Formula, System, Method, Remark, Segregation energy ΔE_seg from a bulk Ir substitutional site (negative if bound) [eV]
Cu at the Σ9 (221)[1-10] symmetric tilt grain boundary in fcc Ir, "substituting for Ir 0.6 Å from the boundary plane, one solute atom per 0.89 nm²", r²SCAN, this method missed its lab check, 0.06